Formula & Symmetry & System & Method & Remark & Result \\
\hline
Al5 Cu1 & P4/mmm & - & r2SCAN & doubtful & density of states N(E) averaged over approximately E_F ± 0.2 eV 0.313 states/eV per atom \\
Al1 W1 & P63/mmc & in the TaAl lattice & SCAN & - & density of states N(E) averaged over approximately E_F ± 0.2 eV 0.543 states/eV per atom; average band velocity magnitude at E_F 6.698 10⁵ m/s \\